Computed values

## Pb4SnTe5 [No. 166]
PET-OMAD-S (machine-learned potential) results
volume: 33 Å³/atom